First-principles data

Formula  Case  Theory  Remark  Nearest-neighbor distance of V [Å]
interstitially incorporated V in amorphous Si3N4  charge state +1, averaged over the lowest-energy site in each cell  DFT (r2SCAN)  this method missed its lab check; a learned potential made the glass; the guest binds to a flaw of the glass in some cells  2.06